Compound & Space group & System & Method & Remark & Result \\
\hline
aqueous conversion of [Zr(C6H5O7)(H2O)5]⁺ (square antiprismatic, singlet, ligand bound by 1 alcohol O and 2 carboxyl O, protonated at carboxyl O) to [Zr(C6H5O7)(H2O)4]⁺ (capped trigonal prismatic, singlet, ligand bound by 1 alcohol O and 2 carboxyl O, protonated at carboxyl O) & - & balanced by liquid water; ligand, in any protonation state: citrate & PBE0-D3(BJ)/SMD//B3LYP-D4 with no outer waters & not checked against measurements & standard Gibbs energy difference (products − reactants) at 25 °C -0.5 kJ/mol \\
Ru(10-11) with one top-layer Ru atom replaced by Mn & - & - & BEEF-vdW on rescaled rev-vdW-DF2 geometries & the same calculation in rev-vdW-DF2 missed its lab check on pure metals & substitution energy E_sub (references: gas-phase Mn atom, bulk solid Ru) -3.70 eV; segregation energy relative to the equivalent site 4.4 Å below the surface (negative if this site is favored) -0.40 eV \\
amorphous Ta2O5 slab terminated with OH at an areal density of 4.7 nm⁻² & - & etch step *Ta + *OH + HF(g) + NH3(g) → *Ta-F + H2O(g) + NH3(g) (HF turning OH into H2O, with NH3 as the proton's relay), at a site with one Ta that starts bonded to O at 1.88, O at 1.89, O at 1.90, O at 1.91 and O at 2.05 Å, 1.27 nm² cell & rev-vdW-DF2//r²SCAN+rVV10 & not checked against measurements; one patch of a glass that a learned potential made; the surface is metastable, as it has a lower form & pre-reaction coadsorption energy of the two molecules (negative values indicate binding) -1.54 eV; ΔE (separated reactants → separated products) -0.41 eV; net energy change from separated reactants to separated products at the best site located -0.53 eV; energy of reaction from infinitely separated reactants to surface-bound products prior to desorption -1.89 eV \\
diamond (carbon) & - & Hg(C) center, charge 0, spin 1, about C2v symmetry, nucleus: Hg with 4 C at 1.91 to 1.96 Å, part of the defect, 1.96 Å from the atom with the most spin & PBEsol on HSE06 geometries & - & spin density integrated over the atom's Voronoi cell 0.290 electrons \\
amorphous indium gallium zinc oxide with an atomic ratio of In:Ga:Zn = 1:2:1 & - & Zn atom (bonded to 4 O at 1.94 to 2.09 Å), pristine, quenched model 5 & r²SCAN with semicore states & such values missed their lab check; a learned potential made the glass & QCC C_Q for Zn-67 -19.1 MHz \\
amorphous In-Zn mixed oxide with a molar In-to-Zn ratio of 2:1 & - & O atom (bonded to 3 In and 1 Zn; 3.06 Å from the defect) at interstitial H (charge -1; as H on metal; nearest metals In at 1.8 Å, In at 1.8 Å, In at 3.2 Å, In at 3.5 Å and In at 3.6 Å) & DFT (r2SCAN) & not checked against measurements; a learned potential made the glass; usually not the lowest form at this charge; includes a lasting rearrangement of the glass; without the cell's charged background, about 0.2 eV higher per unit of positive charge; with the core hole its sign may differ & initial-state contribution to the O 1s binding energy shift from the average over O atoms in the defect-free film -0.15 eV; O 1s binding energy shift without final-state effects, relative to the same atom in the absence of the defect -0.22 eV \\
AlAs & F-43m & under a constant hydrostatic tension of 2 GPa, in tension along [100], other stresses relaxed, stress and strain counted from the hydrostatic state & RPBE & - & true stress at 1% elongation 0.72 GPa; true stress at 2.5% elongation 1.84 GPa; true stress at 5% elongation 3.80 GPa; true stress at 7.5% elongation 5.81 GPa; true stress at 10% elongation 7.81 GPa; true stress at 12.5% elongation 9.77 GPa \\
F⁻ attack on a SiF3-N(CH3)SiH3 cluster representing SiCN with Si–N bond rupture in aqueous medium & - & microsolvated by 3 extra waters, 1 mol/L etchant, associative route & ωB97M-V/C-PCM//B3LYP-D4 & this method missed its lab check; ωB97M-V's Si-N barriers are far below those from measured etch rates & Gibbs free energy barrier at 25 °C (largest rise from the reactants or any preceding minimum) 39.2 kJ/mol; base-10 logarithm of the per-bond Eyring rate in s⁻¹ at 25 °C and an etchant concentration of 1 mol L⁻¹ 5.9 \\
β-Si3N4(0001) with 6.0 NH2 and 6.0 NH per nm² & - & etch step (*N)HfF3 + HF(g) + H2O(g) → *NH + HfF4(g) + H2O(g) (HF breaking the last Hf-N back bond, with H2O as the proton's relay; once the site has reacted with 2 HF; Hf in place of the reacting Si atom; the site also has a dative bond to *NH2), 1.50 nm² cell & r²SCAN+rVV10 & - & Δμ⊥ per cell (outward positive, post-step minus pre-step surface, any gas product gone) 0.69 e Å \\
BF* dissociation to B* and F* on the Rh(100) surface & - & - & RPBE//rev-vdW-DF2 & - & transition-state energy relative to the adsorbed reactant 1.80 eV \\
wurtzite zinc monoxide & P63mc & C(i) center, charge state +1, 1 unpaired electron, free-carrier scattering neglected, directionally averaged & PBEsol (partly with r²SCAN force constants) + T-matrix and Boltzmann transport & the same calculation in r2SCAN missed its lab check on dopants that give free carriers; the defect's scattering is probably a little low; leaves out scattering by the defect's spin or reorientation; from a small supercell, whose images affect the defect strongly; rough, as an atom is too loosely held to be harmonic & lattice thermal conductivity (LTC) with 1 × 10^17 defects/cm^3 at T = 300 K 46.3 W/m-K; lattice thermal conductivity (LTC) with 1 × 10^18 defects/cm^3 at T = 300 K 46.0 W/m-K; κph (T = 300 K, n_def = 1 × 10¹⁹ cm⁻³) 42.8 W/m-K; κph (T = 300 K, N_def = 1 × 10²⁰ cm⁻³) 29.5 W/m-K; lattice thermal conductivity κL (300 K, 1e21 defects/cm³) 12.4 W/m-K \\
surface reaction HCO(ads) → CH(ads) + O(ads) on ScSi(010) with mixed Sc/Si termination (c < a < b) & - & - & optB88-vdW//rev-vdW-DF2 & the same calculation in rev-vdW-DF2 missed its lab check & transition-state energy relative to the adsorbed reactant 0.68 eV \\
H/Ge(001)-(2×1), H-covered everywhere but the reaction site & - & reaction GeH3C4H9(g) → GeH2C4H9* + H* (dissociative adsorption) at the two atoms of one dimer (bare Ge and bare Ge), surface supercell of 2.56 nm² & rev-vdW-DF2//r²SCAN+rVV10 & r2SCAN+rVV10 missed its lab check on barriers & forward reaction barrier from the adsorbed state 0.55 eV; transition-state energy relative to the separated reactants 0.00 eV; Ea,rev 1.62 eV; ΔE‡_overall, largest rise from any state to a subsequent one 0.55 eV \\
a single Y adatom on Al(100) & - & - & transition-state theory on r²SCAN+rVV10 & this method missed its lab check on barriers & hopping rate per path in the easiest direction at 25 °C 55000 s⁻¹; hopping rate per path in the easiest direction at 100 °C 1.9e+06 s⁻¹; hopping rate per path in the easiest direction at 250 °C 1.1e+08 s⁻¹; hopping rate per path in the easiest direction at 400 °C 1e+09 s⁻¹ \\
anatase-phase TiO2 doped with 3 Ti-site and 1 interstitial B per 16-formula-unit cell & - & lowest-energy configuration found, zero stress, space group P1, axes of the ideal anatase cell with a ≤ b & PBEsol on r²SCAN+rVV10 geometries & this method missed its lab check & electronic contribution to the permittivity along a 5.73; high-frequency dielectric constant along b 5.39; optical dielectric constant along the c axis 5.55 \\
an extra P atom in amorphous W4N & - & relaxed from the largest voids, mean over sites & DFT (r2SCAN) & a learned potential made the glass & q_Bader(P) at the lowest-barrier saddle point -0.98 e; volume assigned to phosphorus by Bader partitioning at the transition state of the lowest-activation-energy hop 15.0 Å³; magnetic moment on P at the transition state for the lowest-energy-barrier hop 0 Bohr magnetons; minimum P–neighbour separation at the saddle point of the most facile hop 2.27 angstrom \\
a-In2O3 & - & In atom (neighbours O at 2.13, 2.13, 2.18, 2.26, 2.32 and 2.32 Å; nearest metal In at 3.17 Å; 3.32 Å from the defect) at an O vacancy (charge +2; the missing O was bonded to 4 In; nearest metals In at 2.1 Å, In at 2.3 Å, In at 2.6 Å, In at 2.7 Å and In at 3.3 Å) & DFT (r2SCAN) & not checked against measurements; a learned potential made the glass; without the cell's charged background, about 0.2 eV higher per unit of positive charge; with the core hole its sign may differ & initial-state contribution to the In 1s binding energy shift from the average over In atoms in the defect-free film 0.45 eV; In 1s binding energy shift without final-state effects, relative to the same atom in the absence of the defect 0.64 eV \\
unbroken Si-O bond near the HfO2-on-Si(001) interface & - & 0.4 Å into the Si from interface 1, the upper (001) face of Si against HfO2, total charge 0, reaction: Si-O + H2 → Si-H + H-O & r²SCAN+rVV10 & one path at one site in one model; not checked against measurements & ETS − EIS 2.13 eV; Ea,rev 0.10 eV; reaction energy (negative = exothermic) 2.02 eV \\
process HF + Ge(OH)(SiH3)3 → H2O + GeF(SiH3)3 in the aqueous phase & - & undissociated species, c = 1 mol/L, pure H2O as implicit solvent only & ωB97M-V/SMD//B3LYP-D4 & checked against only a few measurements; the continuum hydrates HF too weakly & G(products) − G(reactants) at 25 °C -32.2 kJ/mol; reaction energy (electronic, no ZPE or thermal corrections) -39.6 kJ/mol \\
Si(100)-(2×1), with one F on each dimer atom & - & Ti atom (in C6H18N3Ti; bonded to 3 N, and to F of the surface) of reacted Ti(NMe2)4 (split into C6H18FN3Ti (with F from the slab, with no bond to the surface) and C2H6N (on Si)), coverage 0.85 per nm² & PBEsol ΔSCF on r²SCAN+rVV10 geometries & not checked against measurements; other products may be lower; less sure for a transition metal in a compound & core-level Ti 2p3/2 binding-energy shift (relative to Ti bonded to 4 N in gaseous Ti(NMe2)4) 1.15 eV \\
tetragonal strontium titanium trioxide & I4/mcm & Pt(Ti) center, total spin moment of 1 μB in the +1 charge state and 0 μB in the 0 charge state & hybrid DFT (HSE06) & depends on the cell's size; may include a distortion of the host itself; such values missed their lab check & lattice relaxation energy in charge state +1, starting from the relaxed structure of charge state 0 0.78 eV; Huang–Rhys S of the final charge state +1 after a vertical transition at the geometry of charge state 0 14; effective phonon energy ħΩ in charge state +1, along the +1/0 configuration coordinate 45 meV; lattice relaxation energy in charge state 0, starting from the relaxed structure of charge state +1 0.83 eV; Huang–Rhys S of the final charge state 0 after a vertical transition at the geometry of charge state +1 14; effective phonon energy ħΩ in charge state 0, along the +1/0 configuration coordinate 48 meV \\
gaseous NiF(dmamp) & - & name: (1-dimethylamino-2-methyl-2-propoxo)fluoronickel & G0W0@ωB97X-D3(BJ)//ωB97X-D3(BJ) & not checked against measurements & binding energy of occupied level 43 counted down from the HOMO, degenerate levels counted once 23.8 eV; binding energy of occupied level 44 counted down from the HOMO, degenerate levels counted once 24.7 eV; binding energy of occupied level 45 counted down from the HOMO, degenerate levels counted once 29.2 eV; binding energy of occupied level 46 counted down from the HOMO, degenerate levels counted once 29.9 eV; binding energy of occupied level 47 counted down from the HOMO, degenerate levels counted once 30.1 eV; binding energy of occupied level 48 counted down from the HOMO, degenerate levels counted once 33.4 eV \\
monoclinic HfO2 & P21/c & La on Hf's site next to Nb on Hf's site, charge -1, spin 1/2, about C1 symmetry, nucleus: La with 7 O at 2.25 to 2.44 Å, part of the defect, 3.34 Å from the atom with the most spin & hybrid DFT (HSE06) & hardly checked against measurements for such a metal; the isotropic part lacks core polarization & A_iso(¹³⁹La) 2.01 MHz; axial component T of the ¹³⁹La A-tensor (A∥ = a_iso + 2T) 0.52 MHz \\
amorphous indium gallium zinc oxide with an atomic ratio of In:Ga:Zn = 1:4:1 & - & Zn atom (bonded to 5 O at 1.94 to 2.37 Å), pristine, quenched model 8 & LAK on r²SCAN geometries & such values missed their lab check; a learned potential made the glass; the sign means little, as η is near 1 & QCC C_Q for Zn-67 -20.3 MHz \\
amorphous Ga-Zn oxide (Ga:Zn = 1:5) & - & O atom (bonded to 1 Ga and 3 Zn; 3.54 Å from the defect) at interstitial H (charge +1; as a hydroxyl; nearest metals Zn at 2.4 Å, Zn at 2.6 Å, Zn at 3.1 Å, Ga at 3.1 Å and Zn at 3.1 Å) & LAK on r²SCAN geometries & such values missed their lab check; a learned potential made the glass & C_Q (e²qQ/h) of ¹⁷O 1.83 MHz \\
the sublimation 1/4 Ag4(C10H17N2)4(s) → AgC10H17N2(g) (C10H17N2 has SMILES CC1(C)CC2CC(C)(C)[N-]C2=N1) & - & molecular crystal, space group Fddd, 2 formula units per primitive cell, an ordered model of a disordered crystal & rev-vdW-DF2 & this method missed its lab check on differences between like compounds; probably too high, as the crystal has no thermal expansion or disorder & solid-to-vapor entropy change at 1 bar and 298 K 246 J/(mol K) \\
wurtzite gallium mononitride & P63mc & Mo(i) center, charge +2, spin 1, about Cs symmetry, nucleus: Ga with 4 N at 1.94 to 1.96 Å, 3.68 Å from the atom with the most spin, mean of 2 alike & hybrid DFT (HSE06) & - & ⁶⁹Ga nuclear quadrupole coupling eQV_zz/h 6.65 MHz; asymmetry parameter η 0.76; spin density integrated over the atom's Voronoi cell 0.007 electrons; s-orbital spin population in the atom's PAW sphere 0.003 electrons; PAW-sphere p spin population of the atom 0.005 electrons; integrated d spin density inside the atomic PAW sphere 0.001 electrons \\
P63mc phase of AlN incorporating 3.0×10²¹ S atoms per cm³ in place of 6.25% of its N atoms & - & neutral dopants arranged periodically, fixed undoped r2SCAN cell, without spin-orbit interaction & LAK on r²SCAN geometries & not checked against measurements; one dopant per cell can't show mixed charge states & number of delocalized host-band carriers per dopant atom 0.00 \\
GeS2 (amorphous) & - & reaction Ge-S + H2 → Ge-H + H-S of one molecule with one Ge-S bond, attack on the Ge of an GeS4 unit at one 2.33 Å bond chosen for a low saddle point, leaving S shared by 3 Ge at 76° and 81° to that bond & r²SCAN+rVV10 & a learned potential made the glass; a higher saddle may lie on the way & ΔE_ZPE at the TS (vs. free gas + empty glass) 0.11 eV \\
third transition state in the aqueous cleavage of the Si-Si bond of SiH2(OH)-Si(SiH3)2GeH3 (a cluster model of SiGe) by HF2⁻ & - & 3 further explicit waters, etchant at 1 mol/L, associative path; at this point: H transfer & ωB97M-V/SMD//B3LYP-D4 & - & IAO charge on the central Si atom 1.43 e; IAO charge on the leaving Si -0.31 e \\
silicon dangling bond back-bonded to three N atoms with an H atom added, near the interface of Si3N4 on GaN(1-100) & - & a-Si3N4 side of interface 2, d = 5.0 Å & DFT (r2SCAN) & one site in one model; shallow levels aren't counted; a lower structure may be missing; a form with H as a separate proton is probably lower & stable charge state for EF from EV to EC in GaN 0.00 e \\
4H-carborundum & - & B(C)-Mg(Si) pair, on the quasi-cubic site of C and the quasi-cubic site of Si, net spin 1 μB at charge -2 and 0 μB at charge -3 & hybrid DFT (HSE06) & the pair isn't bound at some charges & ε(-3/-2) − Ev 3.05 eV; Ec − ε(-3/-2) 0.09 eV \\